DFT results

When InGaBP$_{3}$ (P3m1) (-2% axial strain in the [0001] direction) is calculated with DFT-PBEsol, the mean transverse strain is 0.536 %.